Simulation summary

We ran MACE-MPA-0+D3(BJ) (machine-learned potential) on a neutral Sn-on-Ti antisite (Sn_Ti) in Ba2TiSnO6 (space group Fm-3m) (40-atom cell, from the pure elements) and found that its formation energy E_f is 4.57 eV. We ran r2SCAN on a neutral vacancy on the Al sublattice (V_Al) in luzonite-type Al0.25Ga0.75As (64-atom cell, from the pure elements) (remark: doubtful) and found that its formation energy E_f is 4.16 eV.